Computed values

Q: What does r2SCAN+rVV10 give for one Ar atom in vitreous Zr2Al2O7 (site of lowest insertion energy in one supercell, nearest atom of the unperturbed glass 2.15 Å from its center, tightest contact Ar–O 2.60 Å, thermal motion neglected) (remark: a learned potential made the glass)?
A: The Bader charge on Ar is -0.04 e, the maximum displacement magnitude among the glass matrix atoms is 0.51 Å and the strain energy of the glass network is 0.44 eV.